According to HSE06 hybrid DFT, monoclinic Sr₂YSbO₆ (010) in P2₁/c, monoclinic (film 8.8 angstroms in thickness) has a calculated E_g (direct) of 3.873 eV.

At the HSE06 hybrid DFT level, monoclinic In₃Al₂N₃P₂ (010) in Cm, monoclinic (film 3.6 angstroms in thickness) shows a calculated E_g (direct) of 3.079 eV.

At the HISS level, monoclinic PbSnSSe (010) in Cm, monoclinic (film 6.3 angstroms in thickness) shows a calculated E_g (direct) of 1.606 eV.

At the optPBE-vdW level, rhombohedral ordered Mg₀.₂Cd₀.₄Zn₀.₄Se (112̄0) in R3m, rhombohedral (film 8.3 angstroms in thickness) shows a calculated E_g (direct) of 1.662 eV.

At the HSE06 hybrid DFT level, trigonal Ba₂SH₂ (101̄1) in P3̄m1, trigonal (film 10.2 angstroms in thickness) shows a calculated E_g (direct) of 3.115 eV.

According to OFR2, trirutile zinc tantalate (001) (film 4.6 angstroms in thickness) has a calculated E_g (direct) of 0.794 eV. In experiments on bulk ZnTa2O6 (Pbcn), the band gap is 4.36 eV.

According to HSE03, InRhO₃ perovskite (001) (film 10.5 angstroms in thickness) has a calculated E_g (direct) of 1.988 eV.

At the GW (G0W0@r2SCAN) level, monoclinic Rb₂Te₅ (001) in C2/m, monoclinic (film 15.3 angstroms in thickness) shows a calculated E_g (direct) of 1.345 eV.